Simulation summary

Formula, Space group, Functional, Volume [Å³/atom]
LiCa3NbN4, P-1, r2SCAN, 15.2
Be4RuNiTi2, "P4/mmm, tetragonal", PBE, 11.0
Zr2SiAs3, "P-4m2, tetragonal", PBE, 18.7
Nb3Pb2TlO10, "Pmc2_1, orthorhombic", r2SCAN, 15.0